- Al2SiO5 [C2/c]: DFT (r2SCAN) net magnetic moment 0.00 μB/atom
- HgPdS2 [I4_1/a]: r2SCAN+rVV10 net magnetic moment 0.00 μB/atom
- CuSeS [P2_13]: r2SCAN+rVV10 net magnetic moment 0.00 μB/atom
- Na2ZnSe2 [Ibam]: r2SCAN+rVV10 net magnetic moment 0.00 μB/atom
- GdPd2Sn [Fm-3m]: DFT (r2SCAN) net magnetic moment 0.00 μB/atom
- inverse spinel Mn2FeO4 [Imma]: PBE+U net magnetic moment 0.00 μB/atom; vs experiment: Mn2FeO4 (spinel): saturation moment per atom = 0.221 μB
- LiNbO3-type manganese metastannate: r2SCAN+rVV10 net magnetic moment 0.00 μB/atom
- YbFeGe [C2/m]: DFT (r2SCAN) net magnetic moment 0.00 μB/atom